compound & space group & system & method & remark & result \\
\hline
tetragonal CSi2 & P42/ncm & - & DFT-r2SCAN & - & calculated band-gap energy 1.2 eV \\
Ag9Si2O8(NO3) & P1 & - & r²SCAN+rVV10 & - & ρ_calc 6.50 g/cm^3; energy above the convex hull of competing phases 6 meV atom⁻¹; cohesive energy Ec 4.18 eV/atom \\
rhombohedral BaCaMgTe3 & R3m & - & DFT-r2SCAN & - & calculated band-gap energy 1.6 eV \\
NbMo2Ga & F-43m & no spin & DFT-r2SCAN & - & ρ_calc 9.24 g/cm^3; cohesive energy Ec 5.10 eV/atom; D(EF) 1.089 per eV per atom \\
cubic Ca3InO4 & Fm-3m & - & DFT-r2SCAN & - & formation energy -2.7 eV/atom \\
tetragonal NbO2 & I4/mmm & - & r²SCAN+rVV10 & - & magnetic moment 0.0 Bohr magnetons per atom \\
hexagonal Co3GeSn2 (20-21) & P6/mmm & - & DFT-r2SCAN & - & E_surf 1.1 J m⁻² \\
CuMg5O6 & Pmma & - & r²SCAN+U & the magnetic order is undecided & maximum on-site magnetic moment 0.68 Bohr magnetons; μ_0M_s 0.10 T; energy of the lowest non-ferromagnetic order relative to the ferromagnetic state 0.0 meV per magnetic atom \\
tetragonal CaMgSn2Te4 & P4mm & - & r²SCAN+rVV10 & - & bulk modulus B 44 GPa \\
monoclinic GeNa2S3 & P21/c & - & DFT-r2SCAN & - & electron effective mass for density of states calculations 0.67 m0; density of states effective mass of holes mdh 1.29 m0; minimum CB to CB+1 separation ΔE_min around the CBM 0.07 eV; electron effective mass in the lightest direction 0.67 m0; m*e along the heaviest axis 0.86 m0; energy of the lowest opposite-spin conduction state above the conduction band minimum 0.00 eV \\
IrPdIn2 & Fm-3m & - & r²SCAN+rVV10 & - & magnetic moment 0.0 Bohr magnetons per atom \\
ZnSb2 & P21/c & temperature: 600, bands: hse06, carriers: electrons, doping: 19 & AMSET without the carriers' screening of phonons (r²SCAN's bands fitted to HSE06's, with spin-orbit coupling) & - & electron POP scattering rate at 600 K (undoped crystal) 15.8 per ps; AMSET-predicted Seebeck coefficient α at 600 K for 10¹⁹ cm⁻³ electron doping -355 uV/K \\
tetragonal garnet CaGeO3 & - & - & DFT-r2SCAN & - & calculated EP at the smallest direct gap 0.50 eV \\
normal spinel Mg2TiO4 & Fd-3m & - & r²SCAN+U & - & cell volume per atom 11 Å3/atom \\
MgTe & F-43m & (110) surface & DFT-r2SCAN & - & ionisation energy 6.1 eV \\
cubic ErInPd2 & Fm-3m & - & r²SCAN+rVV10 & 4f moments left out & magnetic moment 0.0 Bohr magnetons per atom \\
tetragonal Pa2Te2Th (1 0 3) & I4/mmm & - & r²SCAN+rVV10 & - & E_surf 0.8 J m⁻² \\
orthorhombic GaO3Sc & Pna21 & - & DFT-PBEsol & - & modulus of rigidity (G) 66 GPa; Young's modulus of elasticity 175 GPa \\
trigonal CdCu2Mg2Te4 & P-3m1 & - & r²SCAN+rVV10 & - & bulk modulus B 59 GPa \\
monoclinic ordered LuI0.5Br2.5 & C2 & - & DFT-r2SCAN & - & formation energy -2.0 eV/atom \\
Y2W3O12 & C2/c & (010) surface & DFT-r2SCAN & - & E_surf 0.5 J m⁻² \\
half-Heusler GaPtTa (3 3 1) & - & - & DFT-r2SCAN & may be polar & E_surf 2.3 J m⁻² \\
rhombohedral Se2SnSr & R-3m & - & DFT-r2SCAN & - & formation energy -1.3 eV/atom \\
triclinic NiO5Te2 & P-1 & - & r²SCAN+U & - & modulus of rigidity (G) 31 GPa; Young's modulus of elasticity 82 GPa \\